First-principles data

layered LiNiO$_2$ (No. 166)
functional: DFT (r2SCAN)
total magnetic moment per atom: 0.2 μ_B/atom

MnNi$_7$ (No. 229), in the MnFe$_7$ lattice
functional: AM05
DOS within ~0.2 eV of E$_F$: 1.546 states/eV per atom
spin polarization around the Fermi energy: -49.69 %
maximum spin magnetic moment on a single atom: 3.259 μ_B

KScSiSe$_2$S$_2$ (No. 4)
functional: DFT-PBEsol
calculated energy band gap: 1.8 eV

Cr$_6$SnPb (No. 200), in the Mo$_6$SnPb lattice
functional: DFT (r2SCAN)
remark: doubtful: a control may not isolate what it is meant to, or may not be quite as described
mean NN distance: 2.034 angstrom
average distance from the Cr site to its 14 nearest neighbors: 3.017 angstrom

Ag$_4$Pb (No. 12)
functional: DFT (r2SCAN)
remark: doubtful: the cells may differ in a second way, such as a distortion that only some of them made, so their differences needn't come from the stated change
K$_0$: 78 GPa

Mo3Pt5 (Pmm2)
functional: AM05
remark: doubtful: it includes the strain energy of another functional's geometry
ΔE$_f$: -0.2 eV/atom

LaAu$_3$O$_4$ (No. 223)
functional: DFT-PBEsol
calculated energy band gap: 0.0 eV

Sc$_3$Hf$_2$N$_4$ (No. 166)
functional: DFT-PBEsol
DOS within ~0.2 eV of E$_F$: 0.321 states/eV per atom